Simulation summary

amorphous InGaZnO4 of low density (4.75 g/cm³), In atom (bonded to 5 O and 1 H; to 5 O without the defect; 2.25 Å from the defect) at an O vacancy holding one H (charge +1; as H on metal; the missing O was bonded to 2 Ga and 1 Zn; nearest metals Zn at 2.0 Å, Ga at 2.5 Å, Ga at 3.3 Å, In at 3.6 Å and In at 3.7 Å); DFT (r2SCAN) (remark: such values missed their lab check, which had only other elements; a learned potential made the glass; includes a lasting rearrangement of the glass); ¹¹⁵In nuclear quadrupole coupling constant (C_Q) 147 MHz; quadrupolar asymmetry parameter ηQ 0.78
amorphous In-Ga-Zn oxide (In:Ga:Zn = 3:1:1), In atom (bonded to 5 O; 3.25 Å from the defect) at interstitial H (charge -1; as H on metal; nearest metals In at 1.8 Å, Ga at 1.9 Å, In at 2.8 Å, In at 3.0 Å and In at 3.2 Å); HSE06 on r²SCAN geometries (remark: such values missed their lab check, which had only other elements; a learned potential made the glass; usually not the lowest form at this charge); ¹¹⁵In nuclear quadrupole coupling constant (C_Q) 140 MHz
amorphous mixed oxide of indium, gallium and zinc in the atomic proportions 4:1:1, In atom (bonded to 6 O at 2.08 to 2.33 Å), defect-free, quenched sample 1; DFT (r2SCAN) (remark: such values missed their lab check, which had only other elements; a learned potential made the glass); ¹¹⁵In nuclear quadrupole coupling constant (C_Q) -187 MHz; quadrupolar asymmetry parameter ηQ 0.57
am-In2O3, In atom (bonded to 5 O; 3.93 Å from the defect) at interstitial H (charge +1; as a hydroxyl; nearest metals In at 2.4 Å, In at 2.4 Å, In at 2.8 Å, In at 2.9 Å and In at 3.3 Å); DFT (r2SCAN) (remark: such values missed their lab check, which had only other elements; a learned potential made the glass); ¹¹⁵In nuclear quadrupole coupling constant (C_Q) 210 MHz; quadrupolar asymmetry parameter ηQ 0.26
amorphous In-Ga-Zn oxide (In:Ga:Zn = 2:2:1), In atom (bonded to 5 O; 2.84 Å from the defect) at interstitial H (charge -1; as H on metal; nearest metals Zn at 1.6 Å, In at 2.1 Å, Ga at 2.7 Å, In at 2.8 Å and In at 3.3 Å); LAK on r²SCAN geometries (remark: such values missed their lab check, which had only other elements; a learned potential made the glass; usually not the lowest form at this charge; includes a lasting rearrangement of the glass); ¹¹⁵In nuclear quadrupole coupling constant (C_Q) -225 MHz
amorphous In-Zn-O with In:Zn = 1:1, In atom (bonded to 6 O; 2.34 Å from the defect) at an O vacancy (charge +2; the missing O was bonded to 4 In; nearest metals In at 2.1 Å, In at 2.3 Å, In at 2.3 Å, In at 2.6 Å and Zn at 3.0 Å); DFT (r2SCAN) (remark: such values missed their lab check, which had only other elements; a learned potential made the glass); ¹¹⁵In nuclear quadrupole coupling constant (C_Q) 176 MHz; quadrupolar asymmetry parameter ηQ 0.85
amorphous mixed oxide of indium, gallium and zinc in the atomic proportions 5:1:6, In atom (bonded to 6 O; 2.59 Å from the defect) at an O vacancy holding two H (charge +2; as one H on metal and a hydroxyl; the missing O was bonded to 1 In, 1 Ga and 1 Zn; nearest metals Zn at 1.7 Å, Ga at 2.0 Å, In at 2.8 Å, Zn at 3.3 Å and Zn at 3.3 Å); LAK on r²SCAN geometries (remark: such values missed their lab check, which had only other elements; a learned potential made the glass); ¹¹⁵In nuclear quadrupole coupling constant (C_Q) -89 MHz
amorphous mixed oxide of indium, gallium and zinc in the atomic proportions 2:1:1, In atom (bonded to 5 O; 2.52 Å from the defect) at an O vacancy holding two H (charge +2; as one H on metal and a hydroxyl; the missing O was bonded to 2 In and 2 Zn; nearest metals Zn at 1.9 Å, In at 2.2 Å, In at 2.2 Å, Zn at 2.6 Å and Zn at 3.5 Å); HSE06 on r²SCAN geometries (remark: such values missed their lab check, which had only other elements; a learned potential made the glass); ¹¹⁵In nuclear quadrupole coupling constant (C_Q) -121 MHz
amorphous In-Zn-O with In:Zn = 1:3, In atom (bonded to 5 O; 3.63 Å from the defect) at interstitial H (charge -1; as a hydroxyl; nearest metals Zn at 2.0 Å, Zn at 2.2 Å, Zn at 2.6 Å, In at 2.6 Å and Zn at 2.7 Å); DFT (r2SCAN) (remark: such values missed their lab check, which had only other elements; a learned potential made the glass; it may ionize in a larger cell; metals trap two of the electrons, and in HSE06 such forms are almost never as stable as charge +1); ¹¹⁵In nuclear quadrupole coupling constant (C_Q) 240 MHz; quadrupolar asymmetry parameter ηQ 0.67
amorphous mixed oxide of indium, gallium and zinc in the atomic proportions 3:1:2, In atom (bonded to 5 O; 3.30 Å from the defect) at an O vacancy holding two H (charge 0; as two H on metals; the missing O was bonded to 4 In; nearest metals In at 1.9 Å, In at 2.2 Å, In at 2.4 Å, In at 2.4 Å and Ga at 3.4 Å); HSE06 on r²SCAN geometries (remark: such values missed their lab check, which had only other elements; a learned potential made the glass); ¹¹⁵In nuclear quadrupole coupling constant (C_Q) -127 MHz
amorphous In-Zn-O with In:Zn = 2:1, In atom (bonded to 5 O at 2.05 to 2.23 Å), defect-free, quenched sample 2; r²SCAN with semicore states (remark: such values missed their lab check, which had only other elements; a learned potential made the glass; the sign means little, as η is near 1); ¹¹⁵In nuclear quadrupole coupling constant (C_Q) -165 MHz
amorphous mixed oxide of indium, gallium and zinc in the atomic proportions 2:1:2, In atom (bonded to 5 O; 3.86 Å from the defect) at an O vacancy (charge +2; the missing O was bonded to 2 In, 1 Ga and 1 Zn; nearest metals Ga at 2.1 Å, Zn at 2.4 Å, In at 2.4 Å, In at 2.6 Å and Ga at 3.2 Å); DFT (r2SCAN) (remark: such values missed their lab check, which had only other elements; a learned potential made the glass); ¹¹⁵In nuclear quadrupole coupling constant (C_Q) -317 MHz; quadrupolar asymmetry parameter ηQ 0.19
amorphous mixed oxide of indium, gallium and zinc in the atomic proportions 10:1:1, In atom (bonded to 5 O; to 6 O without the defect; 2.37 Å from the defect) at an O vacancy holding one H (charge -1; as H on metal; the missing O was bonded to 3 In; nearest metals In at 2.1 Å, In at 2.2 Å, In at 2.4 Å, Ga at 2.9 Å and In at 3.5 Å); HSE06 on r²SCAN geometries (remark: such values missed their lab check, which had only other elements; a learned potential made the glass; it may ionize in a larger cell; metals trap two of the electrons, and in HSE06 such forms are almost never as stable as charge +1; includes a lasting rearrangement of the glass; the sign means little, as η is near 1); ¹¹⁵In nuclear quadrupole coupling constant (C_Q) 192 MHz
amorphous In-Zn oxide (In:Zn = 5:1), In atom (with a share of the trapped electrons; neighbours O at 2.10, 2.13, 2.17 and 2.28 Å; nearest metal In at 2.83 Å; 4.34 Å from the defect) at interstitial H (charge -1; as a hydroxyl; nearest metals In at 2.4 Å, In at 2.7 Å, In at 2.7 Å, In at 2.7 Å and In at 2.8 Å); LAK on r²SCAN geometries (remark: such values missed their lab check, which had only other elements; a learned potential made the glass; it may ionize in a larger cell; metals trap two of the electrons, and in HSE06 such forms are almost never as stable as charge +1); ¹¹⁵In nuclear quadrupole coupling constant (C_Q) 277 MHz; quadrupolar asymmetry parameter ηQ 0.62
amorphous mixed oxide of indium, gallium and zinc in the atomic proportions 4:2:3, In atom (bonded to 6 O; 3.69 Å from the defect) at an O vacancy (charge +2; the missing O was bonded to 1 In, 1 Ga and 1 Zn; nearest metals Zn at 2.0 Å, Ga at 2.5 Å, In at 2.5 Å, Zn at 3.2 Å and Ga at 3.6 Å); LAK on r²SCAN geometries (remark: such values missed their lab check, which had only other elements; a learned potential made the glass); ¹¹⁵In nuclear quadrupole coupling constant (C_Q) 219 MHz
amorphous mixed oxide of indium, gallium and zinc in the atomic proportions 1:1:2, In atom (bonded to 5 O at 2.09 to 2.37 Å), defect-free, quenched sample 3; HSE06 on r²SCAN geometries (remark: such values missed their lab check, which had only other elements; a learned potential made the glass); ¹¹⁵In nuclear quadrupole coupling constant (C_Q) -244 MHz